{"formula": "single gas-phase pair of neutral Be and Kr atoms", "case": "lowest electronic state found, relative to the separated-atom limit", "xc": "scalar-relativistic PBE0", "remark": "not checked against measurements", "energy relative to the separated atoms at R = 0.1 Å [eV]": 10006.9, "energy relative to the separated atoms at R = 0.125 Å [eV]": 6930.1, "energy relative to the separated atoms at R = 0.15 Å [eV]": 5009.6, "energy relative to the separated atoms at R = 0.2 Å [eV]": 2873.4, "energy relative to the separated atoms at R = 0.25 Å [eV]": 1824.9, "energy relative to the separated atoms at R = 0.3 Å [eV]": 1253.4}